HSE06 predicts that a (0001)-oriented IrPd<sub>3</sub>As<sub>8</sub> surface in R-3, #148 (10.4 Å film) has a WF of 4.88 eV.
PBEsol predicts that the (100) surface of Ir2CoZn in I-4m2 (7.4 Å film) (remark: doubtful) has a WF of 5.13 eV.